First-principles data

Formula & Space group & Theory & Calculated excess of the optical onset over the energy gap [eV] & Lowest photon energy with direct absorption coefficient α$_{dir}$ ≥ 10 μm⁻¹ [eV] & Direct absorption coefficient at 589 nm [per μm] & Limiting efficiency of a 0.5-micrometre-thick solar cell based on the direct absorption spectrum [%] \\
\hline
Ba$_3$Mg$_2$Cu$_2$Sb$_4$ & P-3m1 & r2SCAN+rVV10 shifted to the HSE06 gap & 0.66 & 1.84 & 27 & 13.1 \\
NaInSnSe$_4$ & I-4 & r2SCAN+rVV10 shifted to the HSE06 gap & 0.09 & 3.17 & 0.00 & 11.0 \\
Sr2YMn2GaO7 & Ima2 & r2SCAN+U shifted to the HSE06 gap & 1.39 & 4.79 & 0.00 & 2.6 \\
Cs2AgAlAs2 & Ibam, no. 72 & r2SCAN+rVV10 shifted to the HSE06 gap & 0.41 & 2.49 & 1.5 & 17.9 \\
RbSrSb & Pnma & r2SCAN+rVV10 shifted to the HSE06 gap & 0.19 & 2.61 & 0.21 & 17.3 \\
NaF$_2$ & Immm & r2SCAN shifted to the HSE06 gap & 0.04 & 4.01 & 0.00 & 0.0 \\
Sr6Co4O13 & C2/m & r2SCAN+U shifted to the HSE06 gap & 0.23 & 2.41 & 0.31 & 17.6 \\
K2IrBr2F4 & C2/m & r2SCAN shifted to the HSE06 gap & 0.15 & 5.03 & 0.69 & 6.8 \\
Rb$_2$CaUS$_4$ & P2/m & r2SCAN+rVV10 shifted to the HSE06 gap & 0.33 & 3.31 & 0.00 & 5.2 \\
RbAg3GeS4 & P21/m & r2SCAN+rVV10 shifted to the HSE06 gap & 0.33 & 3.48 & 0.00 & 11.1 \\
RbNaCd$_3$O$_4$ & Cm & r2SCAN shifted to the HSE06 gap & 0.03 & 2.50 & 5.3 & 25.8 \\
PdSeBr2 & P-1 & r2SCAN+rVV10 shifted to the HSE06 gap & 0.18 & 2.19 & 5.2 & 21.0 \\
Bi$_2$Sb$_2$Te$_3$Se$_3$ & R3m & r2SCAN+rVV10 shifted to the HSE06 gap & 0.20 & 1.32 & 61 & 14.8 \\
Ba$_2$TaMoN$_5$ & Cmc2$_1$ & r2SCAN shifted to the HSE06 gap & 0.28 & 3.27 & 0.00 & 8.2 \\
La$_3$CrN$_5$ & I4/mcm & r2SCAN shifted to the HSE06 gap & 0.59 & 2.43 & 7.3 & 22.3 \\
K$_2$NaGaSb$_2$ & Ibam & r2SCAN+rVV10 shifted to the HSE06 gap & 0.50 & 2.02 & 16 & 20.1 \\
Rb$_2$CdSiTe$_4$ & I-42m & r2SCAN+rVV10 shifted to the HSE06 gap & 0.66 & 2.96 & 0.0070 & 10.7 \\
Sr$_5$Bi$_3$F & I4/mcm & r2SCAN+rVV10 shifted to the HSE06 gap & 0.26 & 1.72 & 21 & 13.5 \\
BaAu$_2$O$_2$ & I4$_1$/amd & r2SCAN shifted to the HSE06 gap with spin–orbit coupling & 0.23 & 3.17 & 0.00 & 14.6 \\
Sr2YMn2AlO7 & Ima2 & r2SCAN+U shifted to the HSE06 gap & 0.94 & 4.73 & 0.00 & 2.3 \\
La$_3$AmO$_7$ & Cmcm & r2SCAN shifted to the HSE06 gap & 0.24 & 4.07 & 0.00 & 7.4 \\
Mn$_2$Cm$_3$Sb$_3$O$_{14}$ & R-3m & r2SCAN+U shifted to the HSE06 gap & 0.98 & 4.97 & 0.00 & 4.1 \\
NaLaSn$_2$Se$_4$ & P2/m & r2SCAN+rVV10 shifted to the HSE06 gap & 0.58 & 2.53 & 4.0 & 20.0 \\
FrCuZrS3 & Cmcm, no. 63 & r2SCAN shifted to the HSE06 gap & 0.05 & 2.62 & 2.3 & 27.5 \\
V$_2$O$_3$F & Amm2 & r2SCAN+U shifted to the HSE06 gap & 0.08 & 2.27 & 0.00 & 17.8 \\
Cd2Sb2O7 & Imma & r2SCAN shifted to the HSE06 gap & 1.10 & 4.47 & 0.00 & 1.0 \\
TlHg3As2Cl3 & Pbcm & r2SCAN+rVV10 shifted to the HSE06 gap & 0.33 & 2.81 & 0.47 & 15.6 \\
TlInF$_2$ & P4mm & r2SCAN+rVV10 shifted to the HSE06 gap & 0.76 & 2.45 & 6.8 & 12.2 \\
Ca$_2$MnVO$_6$ & P2$_1$/m & r2SCAN+U shifted to the HSE06 gap & 0.19 & 2.57 & 0.75 & 17.8 \\
CmHPo & P-6m2 & r2SCAN shifted to the HSE06 gap & 0.27 & 2.56 & 0.00 & 13.4 \\
TlReF$_6$ & C2/m & r2SCAN shifted to the HSE06 gap & 0.07 & 2.00 & 13 & 8.7 \\
C$_{12}$H$_{16}$Br$_2$CuN$_4$O$_2$ & P-1 & r2SCAN+rVV10 shifted to the HSE06 gap & 0.08 & 4.22 & 0.00 & 5.7 \\